First-principles data

We ran r2SCAN on β-Y2Si2O7 [C2/m] and found that its self-trapping energy for holes is 0.95 eV and its single-particle level of the hole polaron measured from the VBM is 2.55 eV.
When La2O2(SO4) [C2/c] is calculated with r2SCAN, the self-trapping energy for holes is 0.76 eV and the single-particle level of the hole polaron measured from the VBM is 2.14 eV.